- RuAl7 (space group Cmmm): PET-OMAD-S (machine-learned potential) B0 109 GPa
- CaRhP (space group P63/mmc): HSE06 B0 99 GPa
- RuPtZnAl (space group F-43m): HISS B0 223 GPa
- Ti2Ni2InBi (space group I-42d): PBEsol B0 126 GPa
- NiSc (space group Cmcm): r²SCAN B0 102 GPa
- B33 HfNi (space group Cmcm): PBEsol B0 165 GPa
- TaNb2Mn3Co3Ga3 (space group Imm2): PBEsol B0 229 GPa
- Mn3FeB4 (space group Pm): PET-OMat-S (machine-learned potential) B0 235 GPa
- Y2RuAl (space group P4/mmm): PBEsol B0 87 GPa
- GaAlIn3BAs6 (space group Cm): PBEsol B0 66 GPa
- Cr3MnGa2 (space group P4mm): MACE-MPA-0 (machine-learned potential) B0 132 GPa
- Ba3NbSn2O9 (space group P-3m1): SevenNet-0 (machine-learned potential) B0 105 GPa
- LuScTiCo3 (space group C2/m): MACE-MPA-0 (machine-learned potential) B0 108 GPa
- LuBiV2O8 (space group I-4): r²SCAN B0 152 GPa
- V2IrC (space group R-3m): PBEsol B0 295 GPa
- La2Co2I (space group P-6m2): PBEsol B0 65 GPa